Calculated properties

According to r²SCAN+rVV10 with HSE06 band edges, K₃AuO(110) covered by BeSe(110) has a valence band offset of BeSe with respect to K₃AuO of -2.46 eV and a conduction band offset of BeSe with respect to K₃AuO of -0.531 eV.
According to r²SCAN+rVV10, YNi₂(111) grown on BaAgSb(0001) has a minimum atom–atom distance between film and substrate of 2.58 angstrom and an interface dipole of 2.41 eV.
According to a dielectric-dependent hybrid+SOC, the β-(Al₀.₂₅Ga₀.₇₅)₂O₃–β-AlGaO₃ heterointerface, pseudomorphic on β-Ga₂O₃(2̄01) (remark: this method failed a lab check: barrier for holes) has a valence band offset of β-(Al0.25Ga0.75)2O3 with respect to β-AlGaO3 of 0.153 eV.
According to r²SCAN+rVV10, Ni₃Se₂(101̄1) grown on Gd₂O₃(110) has a minimum atom–atom distance between film and substrate of 1.86 angstrom and an interface dipole of 1.42 eV.
At the r²SCAN+rVV10 level, InSe(0001) (P6̄m2) grown on Si(111) shows a minimum atom–atom distance between film and substrate of 2.31 angstrom.
At the r²SCAN level, Co in Cu at 450 K shows a grain-boundary segregation free energy ΔG_seg of -0.057 eV, a segregation energy at the most favourable site of -0.074 eV and a change in crystal volume due to one solute atom of 0.419 Å³.
At the HSE06+SOC level, the InGaAs (56.25% In)–In₀.₂₅Al₀.₂₅Ga₀.₅As heterointerface, pseudomorphic on InP(001) shows a conduction band offset of In₀.₂₅Al₀.₂₅Ga₀.₅As with respect to In₀.₅₆₂₅Ga₀.₄₃₇₅As of 0.378 eV, a valence band offset of In₀.₅₆₂₅Ga₀.₄₃₇₅As with respect to In₀.₂₅Al₀.₂₅Ga₀.₅As of 0.0656 eV, a calculated energy gap of In₀.₅₆₂₅Ga₀.₄₃₇₅As of 0.601 eV and a calculated energy gap of In₀.₂₅Al₀.₂₅Ga₀.₅As of 1.04 eV.
At the r²SCAN+rVV10 with HSE06 band edges level, Immm Li2PdO2(011) on Pm-3m RbMnF3(111) shows a valence band offset of Li₂PdO₂ with respect to RbMnF₃ of 0.936 eV and a conduction band offset of Li₂PdO₂ with respect to RbMnF₃ of -1.30 eV.